Calculated properties

bare monoclinic-phase ZrO₂ (-111) substrate, intact adsorbed N2H4, adsorbate coverage of 0.75 per nm² by r2SCAN on r2SCAN+rVV10 geometries -> vacuum-level shift upon adsorption (vs. the adsorbate-free surface) -0.90 eV
SiH₂I* dissociation to SiHI* + H* over Si-terminated HfSi(210) (lattice constants b < c < a) by harmonic transition-state theory on optB88-vdW//rev-vdW-DF2 (remark: the same calculation in rev-vdW-DF2 missed its lab check on barriers; the barrier may be far too high, as the path may not begin at the reactant's lowest pose) -> log10 of the rate constant of the forward reaction in s⁻¹ at 200 °C 8.0, log10 of the rate constant of the forward reaction in s⁻¹ at 300 °C 8.9, log10 of the rate constant of the forward reaction in s⁻¹ at 400 °C 9.5, log10(k_rev/s⁻¹) at 300 °C, per site at unit coverages 9.9
saddle point for the gas-phase Nb(NH₂)₂Cl₃ + NH₃ → Nb(NH₂)₃Cl₂ + HCl protonolysis reaction, singlet-state reaction by ωB97X-D3(BJ) -> breaking Nb–Cl bond length 3.63 angstrom, Mayer bond order of the breaking Nb–Cl bond 0.13, breaking H–N bond length 1.44 angstrom, Mayer bond order of the breaking H–N bond 0.28, bond-forming Nb···N distance 2.08 angstrom, Mayer bond order of the incipient Nb···N bond 0.86
reaction Ir(MeCp)(cod)* → Ir(cyclo[CCH2CH2CHCHCH2CH2CH])(MeCp)* + H* on Ir(211) precovered with 7.7 O per nm², 1.82 nm² cell, cod: 1,5-cyclooctadiene by optB88-vdW//rev-vdW-DF2 (remark: the same calculation in rev-vdW-DF2 missed its lab check on clean surfaces' barriers; it binds differently on the clean surface) -> coverage-induced shift of the transition-state energy from its clean-surface value, both relative to the gas phase 3.66 eV
gaseous WF3, name: tungsten trifluoride by G0W0@ωB97X-D3(BJ)//ωB97X-D3(BJ) (remark: not checked against measurements; a ground state's spin is unsure) -> binding energy of occupied level 7, counted from the highest, with levels of like energy grouped 36.5 eV
aqueous Si(OH)₃-OSi(OH)₃ + HF reaction (Si–O cleavage, SiO₂ cluster model), explicit solvation by 4 further H2O, 1 mol dm⁻³ etchant, by an associative mechanism by r2SCAN-D4/SMD//B3LYP-D4 (remark: this method missed its lab check; the change with temperature is unreliable) -> log10 of the Eyring rate constant per bond (s⁻¹) at 80 °C and 1 M etchant 4.0
bare Rh(111), band of the symmetric Mo-O stretch of O bonded to Mo and Rh (one mode per cell) at the reacting site after the step MoO2Cl2 → MoO2Cl* + Cl*, 1.0 nm² cell by rev-vdW-DF2 (remark: not checked against measurements; the product may have lower forms) -> IR intensity per cell from the dynamic dipole normal to the surface 1.1 km/mol
the gas-phase protolysis Ta(CH3O)Br4 + CH3OH → Ta(CH3O)2Br3 + HBr by ωB97X-D3(BJ) -> Δ_rS(298 K, 1 bar) -25.9 J/(mol K), ΔZPVE from reactants to products -9.7 kJ/mol
monoclinic HfO2 (P21/c), W on Hf's site next to interstitial H, charge 0, spin 1/2, about C1 symmetry, nucleus: Hf with 7 O at 2.04 to 2.26 Å, 3.34 Å from the atom with the most spin by PBEsol on HSE06 geometries -> ∫(ρ↑ − ρ↓) dV over the atom's Voronoi cell 0.009 electrons
SiO₂/Si₃N₄, O atom (bonded to 3 Si at 1.78 to 1.92 Å; 4.4 Å from the defect's centre; 1.7 Å into the amorphous SiO2 from the interface) at an O vacancy (charge +2; 5.2 Å into the amorphous SiO2 from the interface) in a stack by PBEsol ΔSCF on HSE06 geometries (remark: atoms' shifts narrowly missed their lab check; one small model of the interface; not converged with the cell's size) -> O 1s core-level shift with respect to the mean binding energy in the interior of a-SiO₂ without the defect 2.42 eV, initial-state contribution to the O 1s core-level shift relative to the mean line position inside defect-free amorphous SiO₂ 3.35 eV
HfC (hafnium monocarbide) (Fm-3m, #225), Cr_Hf center by DFT-r2SCAN -> Cr Bader charge 1.36 e, magnetic moment on the Cr atom 2.42 μ_B, relaxation volume -5.1 Å3, shortest Cr-C interatomic distance 2.29 angstrom
atomic Cl adsorbed on Si-terminated C54-TiSi2(111) precovered with 1.7 C6H6 per nm², A = 1.82 nm² by RPBE//rev-vdW-DF2 (remark: the same calculation in rev-vdW-DF2 missed its lab check on clean surfaces) -> adsorption energy (negative values indicate binding) -2.93 eV